Calculated properties

1. P-3m1 BaMg2Bi2(0001)/P63/mmc molybdenum disulfide (0001) stack: r2SCAN+rVV10 with HSE06 band edges valence band offset of the film with respect to the substrate 1.67 eV, conduction band offset of the film with respect to the substrate 0.798 eV